Calculated properties

formula  symmetry  case  functional  remark  result
HfO2  Pca21  Y on Hf's site next to Y on Hf's site, charge -1, spin 1/2, about C1 symmetry, nucleus: Y with 7 O at 2.19 to 2.33 Å, part of the defect, 3.86 Å from the atom with the most spin  DFT-HSE06  this charge is never the stable one; the electron may be partly the host's own  local spin population from Voronoi analysis -0.001 electrons; d-orbital spin population in the atom's PAW sphere -0.001 electrons
4H-SiC  -  Ti substitutional on Si adjacent to the N interstitial (Ti<sub>Si</sub>–N<sub>i</sub>), 4H polytype, charge +2, spin 1/2, on the quasi-cubic site of Si, about Cs symmetry, nucleus: Ti with 5 C at 1.96 to 2.79 Å, 1 N at 2.15 Å and 2 Si at 2.64 Å, part of the defect, 2.15 Å from the atom with the most spin  PBEsol on HSE06 geometries  -  local spin population from Voronoi analysis 0.008 electrons
ordered Hf<sub>0.5</sub>Zr<sub>0.5</sub>O<sub>2</sub>  Pc  N substitutional on O adjacent to a Ta substitutional on Hf (N<sub>O</sub>–Ta<sub>Hf</sub>), polar orthorhombic phase, Hf and Zr in alternate (001) planes, charge -1, spin 1/2, on the O site with 2 Hf and 2 Zr at a mean 2.19 Å, about C1 symmetry, nucleus: Ta with 1 N at 2.03 Å and 6 O at 2.06 to 2.35 Å, part of the defect and with the most spin  DFT-HSE06  -  local spin population from Voronoi analysis 0.655 electrons; net s-electron spin within the atom's projector augmented-wave sphere 0.087 electrons; net p-electron spin within the atom's projector augmented-wave sphere 0.001 electrons; d-orbital spin population in the atom's PAW sphere 0.647 electrons; f-orbital spin population in the atom's PAW sphere 0.001 electrons